Relaxed structures from a DFT study of the reaction O-AlMe(OiPr)* + H2O → O-Al(OH)(OiPr)* + CH4 (co-reactant's ligand exchange; following O-H* + AlMe2(OiPr) → O-AlMe(OiPr)* + CH4; the grafted Al is bonded to one O and one OH of the surface) on hydroxylated monoclinic HfO2(-111), with 2.3 terminal OH and 2.3 bridging OH per nm²

They can include metastable forms and reference structures, such as a clean host or a free molecule. Learned potentials proposed many of the starting structures, and made any amorphous part.

A slab (AlC3H19Hf36O80), relaxed in r2SCAN+rVV10 with the first 45 atoms held:
139
Lattice="11.8704 0 0 -4.9449 11.0328 0 0 0 30" pbc="T T F"
H 5.751 0.775 6.004
H 0.148 4.439 6
H 6.411 8.122 6.001
O 6.536 0.742 6.556
O 0.933 4.409 6.553
O 7.196 8.091 6.554
H 7.313 2.317 6.789
H 1.708 5.995 6.787
H -3.897 9.674 6.787
O 7.827 3.063 7.194
O 2.221 6.74 7.193
O -3.384 10.418 7.194
O 10.59 0.437 7.717
O 4.985 4.115 7.717
O -0.62 7.793 7.717
O 4.18 0.523 7.891
O -1.425 4.201 7.891
O 4.84 7.878 7.891
O 1.743 1.992 8.309
Hf 9.5 2.307 8.263
O 8.008 5.67 8.308
Hf 3.895 5.984 8.263
O 2.403 9.348 8.307
Hf -1.71 9.662 8.263
Hf 6.26 0.164 8.485
O 8.253 0.694 8.528
Hf 3.756 2.563 8.468
Hf 0.655 3.841 8.484
O 2.648 4.372 8.528
Hf -1.849 6.241 8.467
Hf 6.92 7.519 8.484
O -2.957 8.05 8.527
Hf 4.416 9.918 8.467
Hf 0.508 0.409 8.787
Hf 6.774 4.087 8.787
Hf 1.168 7.764 8.787
O 5.817 2.116 9.188
O 0.213 5.793 9.187
O 6.478 9.47 9.187
O -0.556 2.245 9.378
O 5.71 5.923 9.378
O 0.104 9.6 9.378
O 8.502 3.201 9.728
O 2.897 6.879 9.728
O -2.708 10.556 9.728
O 3.7 2.761 10.436
O -1.909 6.443 10.432
O 4.362 10.118 10.434
O 6.613 0.162 10.797
O 1.006 3.821 10.787
O 7.274 7.502 10.786
O 0.203 0.297 10.937
O 6.473 3.972 10.94
O 0.861 7.658 10.943
Hf 5.487 1.976 11.295
Hf -0.113 5.659 11.293
Hf 6.156 9.329 11.294
Hf -0.273 2.272 11.541
Hf 5.996 5.953 11.545
O 4.221 0.415 11.612
O -1.382 4.09 11.612
O 4.888 7.767 11.62
Hf 0.388 9.641 11.587
O 9.614 1.681 11.669
Hf 8.515 3.502 11.745
O 4.021 5.356 11.668
Hf 2.904 7.176 11.749
O -1.584 9.033 11.686
Hf -2.692 10.844 11.759
Hf 8.364 0.108 11.98
Hf 2.755 3.8 11.978
Hf -2.849 7.471 11.985
O 2.434 9.155 12.337
O 1.763 1.787 12.354
O 8.035 5.471 12.354
O 7.231 1.956 12.541
O 1.629 5.631 12.49
O -3.971 9.306 12.505
O -1.062 6.675 12.843
O 5.218 10.362 12.842
O 4.56 3.003 12.85
O -0.311 2.511 13.576
O 5.982 6.195 13.577
O 0.377 9.919 13.611
O 8.803 3.523 13.911
O 3.203 7.184 13.911
O -2.397 10.868 13.957
O 2.412 3.672 14.056
O -3.185 7.329 14.081
O 3.107 11.021 14.077
Hf 1.458 1.672 14.486
Hf 7.734 5.363 14.513
Hf 2.112 9.029 14.496
Hf 7.591 1.933 14.742
O -0.017 5.05 14.735
O 6.26 8.74 14.72
O 5.615 1.399 14.837
Hf 4.492 3.221 14.808
Hf 1.983 5.596 14.791
Hf -1.112 6.882 14.806
Hf -3.614 9.276 14.802
Hf 5.157 10.549 14.806
O 0.233 0.089 15.018
Hf -1.264 3.465 15.041
O 6.525 3.765 15.025
Hf 5.002 7.144 15.031
O 0.896 7.417 14.967
Hf -0.613 10.828 15.199
O 4.054 5.239 15.412
O -1.554 8.892 15.424
O 9.607 1.582 15.455
O 3.232 1.713 15.496
O -2.347 5.331 15.578
O 3.94 9.005 15.558
O 1.201 9.968 16.037
O 0.414 2.706 16.096
O 6.681 6.391 16.097
H 0.929 3.461 16.488
H 7.195 7.148 16.492
O 1.694 5.014 16.728
O 7.954 8.675 16.729
O 7.346 1.366 16.858
H -3.11 8.611 17.248
H 8.203 1.421 17.298
H 2.492 4.987 17.263
O 4.607 0.279 17.39
Al 1.421 10.989 17.42
H 1.938 0.924 17.579
H 3.515 2.888 17.568
H 5.171 2.719 18.219
C 4.118 2.469 18.376
C 2.454 0.566 18.472
C 3.916 0.962 18.457
H -2.598 10.516 18.533
O 2.139 10.57 18.905
H 1.956 1.004 19.339
H 3.8 2.939 19.309
H 4.384 0.607 19.384
H 2.002 9.746 19.367

A slab (AlC3H19Hf36O80), relaxed in r2SCAN+rVV10 with the first 45 atoms held:
139
Lattice="11.8704 0 0 -4.9449 11.0328 0 0 0 30" pbc="T T F"
H 5.751 0.775 6.004
H 0.148 4.439 6
H 6.411 8.122 6.001
O 6.536 0.742 6.556
O 0.933 4.409 6.553
O 7.196 8.091 6.554
H 7.313 2.317 6.789
H 1.708 5.995 6.787
H -3.897 9.674 6.787
O 7.827 3.063 7.194
O 2.221 6.74 7.193
O -3.384 10.418 7.194
O 10.59 0.437 7.717
O 4.985 4.115 7.717
O -0.62 7.793 7.717
O 4.18 0.523 7.891
O -1.425 4.201 7.891
O 4.84 7.878 7.891
O 1.743 1.992 8.309
Hf 9.5 2.307 8.263
O 8.008 5.67 8.308
Hf 3.895 5.984 8.263
O 2.403 9.348 8.307
Hf -1.71 9.662 8.263
Hf 6.26 0.164 8.485
O 8.253 0.694 8.528
Hf 3.756 2.563 8.468
Hf 0.655 3.841 8.484
O 2.648 4.372 8.528
Hf -1.849 6.241 8.467
Hf 6.92 7.519 8.484
O -2.957 8.05 8.527
Hf 4.416 9.918 8.467
Hf 0.508 0.409 8.787
Hf 6.774 4.087 8.787
Hf 1.168 7.764 8.787
O 5.817 2.116 9.188
O 0.213 5.793 9.187
O 6.478 9.47 9.187
O -0.556 2.245 9.378
O 5.71 5.923 9.378
O 0.104 9.6 9.378
O 8.502 3.201 9.728
O 2.897 6.879 9.728
O -2.708 10.556 9.728
O 3.699 2.759 10.435
O -1.909 6.443 10.433
O 4.363 10.118 10.434
O 6.613 0.161 10.796
O 1.005 3.821 10.786
O 7.275 7.502 10.787
O 0.203 0.297 10.937
O 6.473 3.972 10.94
O 0.861 7.657 10.943
Hf 5.488 1.976 11.294
Hf -0.113 5.659 11.293
Hf 6.157 9.33 11.295
Hf -0.273 2.272 11.543
Hf 5.996 5.953 11.546
O 4.222 0.415 11.615
O -1.382 4.09 11.613
O 4.889 7.767 11.62
Hf 0.39 9.639 11.585
O 9.614 1.681 11.67
Hf 8.515 3.501 11.745
O 4.021 5.356 11.667
Hf 2.904 7.176 11.749
O -1.583 9.034 11.687
Hf -2.691 10.846 11.759
Hf 8.364 0.107 11.98
Hf 2.754 3.801 11.976
Hf -2.85 7.472 11.986
O 2.437 9.154 12.336
O 1.761 1.788 12.355
O 8.035 5.47 12.355
O 7.231 1.955 12.54
O 1.628 5.632 12.491
O -3.969 9.307 12.505
O 4.558 3.004 12.845
O -1.063 6.675 12.843
O 5.217 10.361 12.844
O -0.312 2.512 13.578
O 5.982 6.193 13.579
O 0.382 9.91 13.608
O 8.801 3.521 13.912
O 3.204 7.183 13.912
O -2.397 10.875 13.959
O 2.413 3.673 14.053
O -3.188 7.328 14.082
O 3.105 11.02 14.078
Hf 1.457 1.676 14.493
Hf 7.734 5.361 14.513
Hf 2.114 9.029 14.5
Hf 7.587 1.932 14.743
O -0.017 5.049 14.739
O 6.261 8.74 14.724
O 5.61 1.398 14.822
Hf 4.488 3.223 14.802
Hf 1.981 5.595 14.794
Hf -1.113 6.881 14.806
Hf -3.614 9.279 14.803
Hf 5.156 10.55 14.808
O 0.231 0.092 15.012
Hf -1.266 3.463 15.043
O 6.522 3.765 15.026
Hf 5.001 7.146 15.032
O 0.897 7.414 14.973
Hf -0.612 10.826 15.184
O 4.056 5.239 15.414
O -1.553 8.889 15.413
O 9.601 1.581 15.458
O 3.233 1.724 15.511
O -2.348 5.33 15.578
O 3.942 9.004 15.559
O 1.201 9.969 16.039
O 0.41 2.705 16.099
O 6.683 6.393 16.1
H 0.929 3.46 16.489
H 7.195 7.145 16.499
O 1.702 4.995 16.727
O 7.961 8.709 16.738
O 7.319 1.37 16.858
H 2.51 4.943 17.245
H 8.165 1.432 17.316
H -3.105 8.652 17.26
O 4.567 0.251 17.356
Al 1.391 10.995 17.424
H 4.623 2.903 17.723
H 2.801 1.2 17.763
C 3.744 0.995 18.276
C 4.417 2.311 18.62
O 2.118 10.586 18.909
H 5.369 2.14 19.133
H -1.916 10.23 19.223
H 3.781 2.907 19.277
H 1.987 9.762 19.372
C 3.487 0.146 19.506
H -0.522 10.974 20.03
H 2.811 0.661 20.19

A slab (AlC3H19Hf36O80), relaxed in r2SCAN+rVV10 with the first 45 atoms held:
139
Lattice="11.8704 0 0 -4.9449 11.0328 0 0 0 30" pbc="T T F"
H 5.751 0.775 6.004
H 0.148 4.439 6
H 6.411 8.122 6.001
O 6.536 0.742 6.556
O 0.933 4.409 6.553
O 7.196 8.091 6.554
H 7.313 2.317 6.789
H 1.708 5.995 6.787
H -3.897 9.674 6.787
O 7.827 3.063 7.194
O 2.221 6.74 7.193
O -3.384 10.418 7.194
O 10.59 0.437 7.717
O 4.985 4.115 7.717
O -0.62 7.793 7.717
O 4.18 0.523 7.891
O -1.425 4.201 7.891
O 4.84 7.878 7.891
O 1.743 1.992 8.309
Hf 9.5 2.307 8.263
O 8.008 5.67 8.308
Hf 3.895 5.984 8.263
O 2.403 9.348 8.307
Hf -1.71 9.662 8.263
Hf 6.26 0.164 8.485
O 8.253 0.694 8.528
Hf 3.756 2.563 8.468
Hf 0.655 3.841 8.484
O 2.648 4.372 8.528
Hf -1.849 6.241 8.467
Hf 6.92 7.519 8.484
O -2.957 8.05 8.527
Hf 4.416 9.918 8.467
Hf 0.508 0.409 8.787
Hf 6.774 4.087 8.787
Hf 1.168 7.764 8.787
O 5.817 2.116 9.188
O 0.213 5.793 9.187
O 6.478 9.47 9.187
O -0.556 2.245 9.378
O 5.71 5.923 9.378
O 0.104 9.6 9.378
O 8.502 3.201 9.728
O 2.897 6.879 9.728
O -2.708 10.556 9.728
O 3.7 2.761 10.436
O -1.909 6.443 10.432
O 4.362 10.119 10.433
O 6.613 0.162 10.797
O 1.006 3.821 10.787
O 7.274 7.502 10.786
O 0.203 0.296 10.937
O 6.473 3.972 10.94
O 0.861 7.658 10.943
Hf 5.487 1.976 11.295
Hf -0.113 5.659 11.293
Hf 6.157 9.33 11.294
Hf -0.273 2.272 11.541
Hf 5.996 5.953 11.546
O 4.221 0.415 11.612
O -1.382 4.09 11.612
O 4.888 7.767 11.62
Hf 0.389 9.641 11.587
O 9.614 1.681 11.668
Hf 8.516 3.501 11.745
O 4.021 5.356 11.668
Hf 2.904 7.176 11.749
O -1.583 9.033 11.686
Hf -2.691 10.844 11.759
Hf 8.364 0.108 11.979
Hf 2.755 3.8 11.978
Hf -2.85 7.471 11.985
O 2.434 9.155 12.337
O 1.762 1.786 12.353
O 8.035 5.471 12.354
O 7.231 1.955 12.541
O 1.629 5.631 12.49
O -3.971 9.305 12.505
O -1.062 6.675 12.843
O 5.218 10.362 12.843
O 4.56 3.004 12.85
O -0.312 2.51 13.576
O 5.982 6.194 13.577
O 0.378 9.918 13.611
O 8.803 3.523 13.911
O 3.203 7.185 13.911
O -2.397 10.867 13.957
O 2.413 3.672 14.056
O -3.184 7.329 14.081
O 3.106 11.021 14.077
Hf 1.458 1.671 14.486
Hf 7.734 5.362 14.513
Hf 2.113 9.03 14.496
Hf 7.59 1.933 14.742
O -0.017 5.05 14.734
O 6.26 8.739 14.719
O 5.615 1.399 14.837
Hf 4.49 3.221 14.808
Hf 1.981 5.596 14.791
Hf -1.113 6.881 14.806
Hf -3.614 9.276 14.802
Hf 5.157 10.549 14.806
O 0.233 0.089 15.018
Hf -1.264 3.464 15.04
O 6.525 3.765 15.025
Hf 5.002 7.144 15.031
O 0.896 7.416 14.966
Hf -0.613 10.828 15.198
O 4.054 5.239 15.411
O -1.554 8.892 15.424
O 9.608 1.581 15.454
O 3.232 1.712 15.496
O -2.347 5.331 15.578
O 3.94 9.005 15.558
O 1.2 9.967 16.037
O 0.414 2.706 16.096
O 6.681 6.391 16.097
H 0.929 3.46 16.489
H 7.195 7.147 16.493
O 1.693 5.013 16.728
O 7.954 8.677 16.73
O 7.347 1.366 16.857
H 8.204 1.42 17.296
H 2.49 4.987 17.263
H -3.111 8.616 17.25
O 4.609 0.282 17.389
Al 1.423 10.989 17.419
H 1.944 0.895 17.586
H 3.481 2.891 17.564
H 5.155 2.737 18.171
C 4.109 2.481 18.357
C 2.465 0.562 18.485
C 3.922 0.972 18.455
H -2.576 10.512 18.572
O 2.142 10.568 18.903
H 1.965 1.015 19.343
H 3.813 2.954 19.296
H 4.4 0.632 19.382
H 2 9.749 19.371
